{"compound": "AlHCl₂* → AlHCl* + Cl*, Al/Cu-terminated θ-CuAl₂(101)", "method": "harmonic transition-state theory on r2SCAN+rVV10//rev-vdW-DF2", "remark": "the same calculation in rev-vdW-DF2 missed its lab check on barriers", "log10 of the forward rate constant in s⁻¹ (200 °C)": 12.8, "log10 of the forward rate constant in s⁻¹ (300 °C)": 12.9, "log10 of the forward rate constant in s⁻¹ (400 °C)": 13.0, "log10 of the backward rate constant in s⁻¹ (300 °C, per site at unit coverages)": 10.9, "log10 of the reaction probability per collision from the gas (300 °C)": 0.0}
{"compound": "N₂O* → NO* + N* step on iridium(111) carrying 2.5 preadsorbed N,N'-dimethylacetamidinate (Me-amd) ligands per nm²", "system": "1.61 nm² cell, Me-amd: N,N'-dimethylacetamidinate", "method": "harmonic transition-state theory on RPBE//rev-vdW-DF2", "remark": "the barrier may be too high, as the path starts above the reactants' lowest state", "log10 of the forward rate constant in s⁻¹ (200 °C)": 5.6, "log10 of the forward rate constant in s⁻¹ (300 °C)": 6.8, "log10 of the forward rate constant in s⁻¹ (400 °C)": 7.7, "log10 of the backward rate constant in s⁻¹ (300 °C, per site at unit coverages)": -4.3, "log10 of the reaction probability per collision from the gas (300 °C, if the layer doesn't block it)": -9.4}
{"compound": "surface reaction SiH(CH₃)₃_ads → SiH(CH₃)₂_ads + CH₃_ads on Mo(110) with a Si precoverage of 10.7 × 10¹⁴ atoms/cm²", "system": "A = 1.12 nm²", "method": "harmonic transition-state theory on RPBE//rev-vdW-DF2", "remark": "may be too fast, as any rise to the separated fragments isn't counted; the reactant is unbound in this method, so this means little", "log10 of the forward rate constant in s⁻¹ (200 °C)": -4.2, "log10 of the forward rate constant in s⁻¹ (300 °C)": -1.4, "log10 of the forward rate constant in s⁻¹ (400 °C)": 0.6}
{"compound": "surface step SiH₃N(CH₃)₂* → N(CH₃)₂* + SiH₃* on Si-terminated tetragonal WSi₂(112) with a preadsorbed CH₃ coverage of 4.8 nm⁻²", "system": "A = 1.24 nm²", "method": "harmonic transition-state theory on r2SCAN+rVV10//rev-vdW-DF2", "remark": "the same calculation in rev-vdW-DF2 missed its lab check on clean surfaces' barriers; the layer rearranges into a higher form than its reference, and a lower one may exist; may be too fast, as any rise to the separated fragments isn't counted", "log10 of the forward rate constant in s⁻¹ (200 °C)": -1.4, "log10 of the forward rate constant in s⁻¹ (300 °C)": 0.6, "log10 of the forward rate constant in s⁻¹ (400 °C)": 2.0, "log10 of the reaction probability per collision from the gas (300 °C, if the layer doesn't block it)": -13.3}
{"compound": "the reaction TiCpCl3* + SiCl3* → TiCpCl2* + SiCl4* on Si/Ti-terminated C54-TiSi2(131) (axes a < b < c)", "method": "harmonic transition-state theory on RPBE//rev-vdW-DF2", "remark": "only an estimate, as no saddle converged", "log10 of the forward rate constant in s⁻¹ (200 °C, per site at unit coverages)": 3.9, "log10 of the forward rate constant in s⁻¹ (300 °C, per site at unit coverages)": 5.4, "log10 of the forward rate constant in s⁻¹ (400 °C, per site at unit coverages)": 6.4, "log10 of the backward rate constant in s⁻¹ (300 °C, per site at unit coverages)": 9.7}
{"compound": "cleavage of SiH₃Cl* into SiH₂Cl* + H* on a NbSi₂(101̄2) slab terminated by Si and pre-covered by 7.8 CH₃O per nm²", "system": "A = 1.53 nm²", "method": "harmonic transition-state theory on RPBE//rev-vdW-DF2", "remark": "the surface itself rearranges; an adsorbed state may be short-lived; it may split as it lands; the layer rearranges into a higher form than its reference, and a lower one may exist; the barrier may be far too high, as the top wasn't joined to the reactant; no saddle, as the path falls straight to the products; the reactant is unbound in this method, so this means little", "log10 of the forward rate constant in s⁻¹ (200 °C)": -8.6, "log10 of the forward rate constant in s⁻¹ (300 °C)": -5.4, "log10 of the forward rate constant in s⁻¹ (400 °C)": -3.1}
{"compound": "reaction Ru(C6H6)(chd)* → Ru(cyclo[CCHCHCHCHCH])(chd)* + H* on Al-terminated RuAl(100) precovered with 1.2 chd per nm²", "system": "1.61 nm² cell, chd: 1,3-cyclohexadiene", "method": "harmonic transition-state theory on r2SCAN+rVV10//rev-vdW-DF2", "remark": "the same calculation in rev-vdW-DF2 missed its lab check on clean surfaces' barriers; the barrier may be too low, as DFT didn't follow the whole path; may be too fast, as any rise to the separated fragments isn't counted", "log10 of the forward rate constant in s⁻¹ (200 °C)": 3.7, "log10 of the forward rate constant in s⁻¹ (300 °C)": 5.1, "log10 of the forward rate constant in s⁻¹ (400 °C)": 6.1}
{"compound": "reaction AlH2(acac)* → AlH(acac)* + H* on Al-terminated Ni2Al3(10-11)", "system": "acac: acetylacetonate", "method": "harmonic transition-state theory on RPBE//rev-vdW-DF2", "remark": "a bond is so stretched that an adsorbate may be little more than its pieces", "log10 of the forward rate constant in s⁻¹ (200 °C)": 8.9, "log10 of the forward rate constant in s⁻¹ (300 °C)": 9.7, "log10 of the forward rate constant in s⁻¹ (400 °C)": 10.3}
{"compound": "the reaction (CH3)2NNH2* → CH3N(CH2)NH2* + H* on Ru(0001) precovered with 2.9 tmm per nm²", "system": "1.02 nm² cell, tmm: trimethylenemethane", "method": "harmonic transition-state theory on RPBE//rev-vdW-DF2", "remark": "the barrier may be too high, as the path starts above the reactants' lowest state; may be too fast, as any rise to the separated fragments isn't counted; the reactant is unbound in this method, so this means little", "log10 of the forward rate constant in s⁻¹ (200 °C)": -1.8, "log10 of the forward rate constant in s⁻¹ (300 °C)": 0.6, "log10 of the forward rate constant in s⁻¹ (400 °C)": 2.4}
{"compound": "I atom transfer from adsorbed SiClI to the Si-terminated Mo₅Si₃(110) surface, leaving SiCl*", "method": "harmonic transition-state theory on optB88-vdW//rev-vdW-DF2", "remark": "the same calculation in rev-vdW-DF2 missed its lab check on barriers", "log10 of the forward rate constant in s⁻¹ (200 °C)": 9.1, "log10 of the forward rate constant in s⁻¹ (300 °C)": 9.7, "log10 of the forward rate constant in s⁻¹ (400 °C)": 10.1, "log10 of the backward rate constant in s⁻¹ (300 °C, per site at unit coverages)": 4.6}
{"compound": "loss of the acetylacetonate ligand from Al(acac)I2* giving AlI₂* + acac* on Al-terminated NiAl(100)", "system": "acac: acetylacetonate", "method": "harmonic transition-state theory on RPBE//rev-vdW-DF2", "remark": "a lower path, on which other bonds change too, may exist; only an estimate, as no saddle converged", "log10 of the forward rate constant in s⁻¹ (200 °C)": 3.4, "log10 of the forward rate constant in s⁻¹ (300 °C)": 5.1, "log10 of the forward rate constant in s⁻¹ (400 °C)": 6.3, "log10 of the reaction probability per collision from the gas (300 °C)": -0.1}
{"compound": "surface reaction CHC(O)CCHCHC_ads → CCHCHCCO_ads + CH_ads over Pt(111)", "method": "harmonic transition-state theory on r2SCAN+rVV10//rev-vdW-DF2", "remark": "the same calculation in rev-vdW-DF2 missed its lab check on barriers", "log10 of the forward rate constant in s⁻¹ (200 °C)": 3.7, "log10 of the forward rate constant in s⁻¹ (300 °C)": 5.4, "log10 of the forward rate constant in s⁻¹ (400 °C)": 6.6, "log10 of the backward rate constant in s⁻¹ (300 °C, per site at unit coverages)": -2.8}
{"compound": "the reaction NiCp(NO)* → Ni(Cp)* + NO* on Si-terminated NiSi2(111) precovered with 2.6 N(CH3)2 per nm²", "system": "1.15 nm² cell", "method": "harmonic transition-state theory on RPBE//rev-vdW-DF2", "remark": "may be too fast, as any rise to the separated fragments isn't counted; the reactant is unbound in this method, so this means little", "log10 of the forward rate constant in s⁻¹ (200 °C)": 8.1, "log10 of the forward rate constant in s⁻¹ (300 °C)": 8.9, "log10 of the forward rate constant in s⁻¹ (400 °C)": 9.4}
{"compound": "the reaction CH3CH2CHCH2* → CH3CHCHCH2* + H* on Rh(100)", "method": "harmonic transition-state theory on rev-vdW-DF2", "remark": "this method missed its lab check on barriers", "log10 of the forward rate constant in s⁻¹ (200 °C)": 11.7, "log10 of the forward rate constant in s⁻¹ (300 °C)": 11.9, "log10 of the forward rate constant in s⁻¹ (400 °C)": 12.1, "log10 of the backward rate constant in s⁻¹ (300 °C, per site at unit coverages)": 6.5, "log10 of the reaction probability per collision from the gas (300 °C)": 0.0}
{"compound": "surface reaction CH₃N(C)CH₂CH(CH₃)O_ads → CH₃N(C)CH₂C(CH₃)O_ads + H_ads on single-crystal Ni(111)", "method": "harmonic transition-state theory on optB88-vdW//rev-vdW-DF2", "remark": "the same calculation in rev-vdW-DF2 missed its lab check on barriers", "log10 of the forward rate constant in s⁻¹ (200 °C)": 3.3, "log10 of the forward rate constant in s⁻¹ (300 °C)": 5.2, "log10 of the forward rate constant in s⁻¹ (400 °C)": 6.5, "log10 of the backward rate constant in s⁻¹ (300 °C, per site at unit coverages)": 7.3}
{"compound": "the reaction Al(CH3CH(CH2)CH3)3I* → Al(CH3CH(CH2)CH3)2I* + CH3CH(CH2)CH3* on Al-terminated D023-ZrAl3(110)", "method": "harmonic transition-state theory on RPBE//rev-vdW-DF2", "remark": "an adsorbate has partly split; an earlier saddle may be higher; the saddle is mainly another motion than the bond's breaking", "log10 of the forward rate constant in s⁻¹ (200 °C)": 0.3, "log10 of the forward rate constant in s⁻¹ (300 °C)": 2.4, "log10 of the forward rate constant in s⁻¹ (400 °C)": 3.8}
{"compound": "elementary step Ti(CH₂)(CH₃)* → Ti(CH₃)* + CH₂* on Ti₅Si₃(0001) with mixed Si/Ti termination", "method": "harmonic transition-state theory on optB88-vdW//rev-vdW-DF2", "remark": "the same calculation in rev-vdW-DF2 missed its lab check on barriers; the program warned about an electronic state", "log10 of the forward rate constant in s⁻¹ (200 °C)": 12.3, "log10 of the forward rate constant in s⁻¹ (300 °C)": 12.4, "log10 of the forward rate constant in s⁻¹ (400 °C)": 12.5, "log10 of the backward rate constant in s⁻¹ (300 °C, per site at unit coverages)": 9.5}
{"compound": "reaction Ti(cyclo[CCHCHCHCH])(Cp)* → Ti(Cp)* + cyclo[CCHCHCHCH]* on N/Ti-terminated TiN(100)", "method": "harmonic transition-state theory on r2SCAN+rVV10//rev-vdW-DF2", "remark": "the same calculation in rev-vdW-DF2 missed its lab check on barriers", "log10 of the forward rate constant in s⁻¹ (200 °C)": -3.5, "log10 of the forward rate constant in s⁻¹ (300 °C)": -0.5, "log10 of the forward rate constant in s⁻¹ (400 °C)": 1.6, "log10 of the backward rate constant in s⁻¹ (300 °C, per site at unit coverages)": 12.2}
{"compound": "reaction Co(CH3CH(CH3)NCHCHNC(CH3)CH3)(iPr-dad)* → Co(iPr-dad)* + CH3CH(CH3)NCHCHNC(CH3)CH3* on Al/Co-terminated CoAl(110)", "system": "iPr-dad: 1,4-diisopropyl-1,4-diazabutadiene", "method": "harmonic transition-state theory on RPBE//rev-vdW-DF2", "remark": "the program warned about an electronic state; the barrier may be far too high, as the path may not begin at the reactant's lowest pose", "log10 of the forward rate constant in s⁻¹ (200 °C)": 7.3, "log10 of the forward rate constant in s⁻¹ (300 °C)": 8.3, "log10 of the forward rate constant in s⁻¹ (400 °C)": 9.1}
{"compound": "the reaction Ta(CH3)3Cl2* → Ta(CH2)(CH3)2Cl2* + H* on Si-terminated TaSi2(10-12) precovered with 17.7 Ta per nm²", "system": "1.53 nm² cell", "method": "harmonic transition-state theory on rev-vdW-DF2", "remark": "this method missed its lab check on clean surfaces' barriers; the surface itself rearranges; it may split as it lands; the layer has a lower arrangement that the search missed; may be too fast, as any rise to the separated fragments isn't counted", "log10 of the forward rate constant in s⁻¹ (200 °C)": 9.2, "log10 of the forward rate constant in s⁻¹ (300 °C)": 10.1, "log10 of the forward rate constant in s⁻¹ (400 °C)": 10.8}
{"compound": "the reaction Zr(CH2)(CH3)Cp2* → Zr(CH3)Cp2* + CH2* on Si-terminated ZrSi2(021) (axes c < a < b)", "method": "harmonic transition-state theory on r2SCAN+rVV10//rev-vdW-DF2", "remark": "the same calculation in rev-vdW-DF2 missed its lab check on barriers", "log10 of the forward rate constant in s⁻¹ (200 °C)": 6.7, "log10 of the forward rate constant in s⁻¹ (300 °C)": 7.5, "log10 of the forward rate constant in s⁻¹ (400 °C)": 8.1, "log10 of the backward rate constant in s⁻¹ (300 °C, per site at unit coverages)": 7.9}
{"compound": "reaction Si₃H₈* → SiH₃SiH₂SiH₂* + H* on Si-terminated MnP-type RhSi(011) (axes b < a < c) precovered with 10.1 F per nm²", "system": "A = 1.58 nm²", "method": "harmonic transition-state theory on RPBE//rev-vdW-DF2", "remark": "the surface itself rearranges; the layer rearranges into a lower form than its reference; the layer has a lower arrangement that the search missed; counts from the reactant's rearranged layer; may include a further rebuilding of the surface; a lower path, on which other bonds change too, may exist; the barrier may be too low, as DFT didn't follow the whole path; DFT didn't follow the whole path; the reactant is unbound in this method, so this means little", "log10 of the forward rate constant in s⁻¹ (200 °C)": 7.9, "log10 of the forward rate constant in s⁻¹ (300 °C)": 8.7, "log10 of the forward rate constant in s⁻¹ (400 °C)": 9.3}
{"compound": "reaction Hf(CH3O)(MeCp)2(NH)* → Hf(MeCp)2(NH)* + CH3O* on Hf/N-terminated HfN(100)", "method": "harmonic transition-state theory on optB88-vdW//rev-vdW-DF2", "remark": "the same calculation in rev-vdW-DF2 missed its lab check on barriers; the barrier may be too low, as DFT didn't follow the whole path", "log10 of the forward rate constant in s⁻¹ (200 °C)": -1.1, "log10 of the forward rate constant in s⁻¹ (300 °C)": 1.3, "log10 of the forward rate constant in s⁻¹ (400 °C)": 3.0}
{"compound": "the reaction SiH2I2* → SiHI2* + H* on Si-terminated IrSi(011) (axes b < a < c) precovered with 4.4 PF3 per nm²", "system": "1.57 nm² cell", "method": "harmonic transition-state theory on rev-vdW-DF2", "remark": "this method missed its lab check on clean surfaces' barriers; the barrier may be too low, as DFT didn't follow the whole path", "log10 of the forward rate constant in s⁻¹ (200 °C)": -2.0, "log10 of the forward rate constant in s⁻¹ (300 °C)": 0.4, "log10 of the forward rate constant in s⁻¹ (400 °C)": 2.2, "log10 of the reaction probability per collision from the gas (300 °C, if the layer doesn't block it)": -13.7}
{"compound": "cleavage of SiH₃Cl* into SiH₂Cl* + H* on a δ-Ni₂Si(100) slab (cell axes b < a < c) terminated by Ni and pre-covered by 5.7 Cl per nm²", "system": "A = 1.05 nm²", "method": "harmonic transition-state theory on rev-vdW-DF2", "remark": "this method missed its lab check on clean surfaces' barriers; the layer rearranges into a higher form than its reference, and a lower one may exist; the barrier may be too high, as the path starts above the reactants' lowest state", "log10 of the forward rate constant in s⁻¹ (200 °C)": 9.2, "log10 of the forward rate constant in s⁻¹ (300 °C)": 9.9, "log10 of the forward rate constant in s⁻¹ (400 °C)": 10.4}
{"compound": "reaction Co(CH3N(CH3)CH2CHN(CH3)CH3)Cl* → CoCl* + CH3N(CH3)CH2CHN(CH3)CH3* on Co(0001)", "method": "harmonic transition-state theory on RPBE//rev-vdW-DF2", "remark": "an earlier saddle may be higher", "log10 of the forward rate constant in s⁻¹ (200 °C)": 4.2, "log10 of the forward rate constant in s⁻¹ (300 °C)": 5.8, "log10 of the forward rate constant in s⁻¹ (400 °C)": 6.9}
{"compound": "the reaction CH3CH2C* → CH3CHC* + H* on Al/Cu-terminated η2-CuAl(001) (axes b < c < a)", "method": "harmonic transition-state theory on RPBE//rev-vdW-DF2", "log10 of the forward rate constant in s⁻¹ (200 °C)": 1.4, "log10 of the forward rate constant in s⁻¹ (300 °C)": 3.4, "log10 of the forward rate constant in s⁻¹ (400 °C)": 4.8, "log10 of the backward rate constant in s⁻¹ (300 °C, per site at unit coverages)": 4.1}
{"compound": "cleavage of MoO₂Br₂* into MoOBr₂* + O* on a Mo₃Si(110) slab terminated by Si and pre-covered by 3.7 N(CH₃)₂ per nm²", "system": "A = 1.35 nm²", "method": "harmonic transition-state theory on rev-vdW-DF2", "remark": "this method missed its lab check on clean surfaces' barriers; the layer rearranges into a higher form than its reference, and a lower one may exist; the search may have missed a lower arrangement of the layer; may be too fast, as any rise to the separated fragments isn't counted", "log10 of the forward rate constant in s⁻¹ (200 °C)": 7.0, "log10 of the forward rate constant in s⁻¹ (300 °C)": 8.1, "log10 of the forward rate constant in s⁻¹ (400 °C)": 8.8, "log10 of the reaction probability per collision from the gas (300 °C, if the layer doesn't block it)": 0.0}
{"compound": "the reaction TaI5* → TaI4* + I* on Al-terminated Al3Ta(110) precovered with 17.2 H per nm²", "system": "1.4 nm² cell", "method": "harmonic transition-state theory on RPBE//rev-vdW-DF2", "remark": "the surface itself rearranges; it may split as it lands; the search may have missed a lower arrangement of the layer; may include a further rebuilding of the surface; may be too fast, as any rise to the separated fragments isn't counted", "log10 of the forward rate constant in s⁻¹ (200 °C)": 10.7, "log10 of the forward rate constant in s⁻¹ (300 °C)": 11.0, "log10 of the forward rate constant in s⁻¹ (400 °C)": 11.1}
{"compound": "splitting of adsorbed SiCl₂ into adsorbed SiCl and one chlorine adatom on the silicon-terminated (210) face of HfSi (axis lengths b < c < a)", "method": "harmonic transition-state theory on r2SCAN+rVV10//rev-vdW-DF2", "remark": "the same calculation in rev-vdW-DF2 missed its lab check on barriers", "log10 of the forward rate constant in s⁻¹ (200 °C)": 11.0, "log10 of the forward rate constant in s⁻¹ (300 °C)": 11.3, "log10 of the forward rate constant in s⁻¹ (400 °C)": 11.5, "log10 of the backward rate constant in s⁻¹ (300 °C, per site at unit coverages)": 8.5, "log10 of the reaction probability per collision from the gas (300 °C)": 0.0}
{"compound": "reaction Ni(dmap)2* → Ni(dmap)* + dmap* on Ni/Si-terminated NiSi(111) precovered with 10.4 O per nm²", "system": "1.54 nm² cell, dmap: 1-dimethylamino-2-propoxide", "method": "harmonic transition-state theory on optB88-vdW//rev-vdW-DF2", "remark": "the same calculation in rev-vdW-DF2 missed its lab check on clean surfaces' barriers; the surface itself rearranges; the layer rearranges into a lower form than its reference; an adsorbed state may be short-lived; the layer has a lower arrangement that the search missed; the barrier may be far too high, as the path may not begin at the reactant's lowest pose; counts from the reactant's rearranged layer; the top may be too high, as its layer is in a higher form than the reactant's; may include a further rebuilding of the surface; a lower path may have been missed", "log10 of the forward rate constant in s⁻¹ (200 °C)": -3.3, "log10 of the forward rate constant in s⁻¹ (300 °C)": -0.4, "log10 of the forward rate constant in s⁻¹ (400 °C)": 1.6}